First-principles data

We ran DFT-PBEsol on Na2CdSnSTe3 (Cm) (remark: without LO-TO splitting) and found that its top zone-centre optical mode is 300 cm-1. We ran DFT-PBEsol on ordered Cd₀.₅Zn₀.₅Se₀.₅Te₀.₅ (P3m1) (remark: without LO-TO splitting) and found that its top zone-centre optical mode is 220 cm-1. When Ca₂AlNO₂ (Cmc2₁) is calculated with r²SCAN+D3(BJ) (remark: without LO-TO splitting), the top zone-centre optical mode is 832 cm-1. We ran DFT-PBEsol on Co₂RhAl₃ (Cmmm) (remark: without LO-TO splitting) and found that its top zone-centre optical mode is 388 cm-1. We ran DFT-r2SCAN on Ge5SSe3Te (R3m) (-1% biaxial strain in the (0001) plane) (remark: without LO-TO splitting) and found that its top zone-centre optical mode is 262 cm-1. When copper(I) arsenide (Cu₃As) (Pm3̄m) is calculated with SevenNet-l3i5 (machine-learned potential) (remark: without LO-TO splitting), the top zone-centre optical mode is 347 cm-1. When distrontium stannate (Sr₂SnO₄) (Pbam) is calculated with DFT-PBEsol (remark: without LO-TO splitting), the top zone-centre optical mode is 583 cm-1. When Hf₄SiC₂P (P6̄m2) is calculated with PET-OMAD-S (machine-learned potential) (remark: without LO-TO splitting), the top zone-centre optical mode is 554 cm-1. When AgIr7 (P4/mmm) (-0.5% biaxial strain in the (110) plane) is calculated with DFT-PBEsol (remark: without LO-TO splitting), the top zone-centre optical mode is 211 cm-1. We ran DFT-r2SCAN on magnesium fluorotitanate (MgTiF₆) (Fm3̄m) (remark: without LO-TO splitting) and found that its top zone-centre optical mode is 681 cm-1. When GdInAl₃ (I4mm) is calculated with DFT-PBEsol (remark: not the ground state; without LO-TO splitting), the top zone-centre optical mode is 350 cm-1. When YSeO₃F (P2₁/m) (+1.5% axial strain along [100] at fixed cross-section) is calculated with DFT-r2SCAN (remark: without LO-TO splitting), the top zone-centre optical mode is 866 cm-1. We ran DFT-HSE06 on HfCu₂ (P6/mmm) ((0001)-plane biaxial strain: +1.5%) (remark: without LO-TO splitting) and found that its top zone-centre optical mode is 209 cm-1. We ran DFT-PBEsol on V4InGeN2 (P-6m2) (remark: without LO-TO splitting) and found that its top zone-centre optical mode is 624 cm-1. We ran SevenNet-0+D3(BJ) (machine-learned potential) on H3OCl (R3m) (remark: without LO-TO splitting) and found that its top zone-centre optical mode is 2861 cm-1. When Ba₄N₂FCl (R3̄m) is calculated with DFT-r2SCAN (remark: without LO-TO splitting), the top zone-centre optical mode is 425 cm-1.